Simulation summary

- SnF<sub>2</sub>(001) (No. 92), 10.6 Å slab: SCAN calculated E<sub>g</sub> 3.50 eV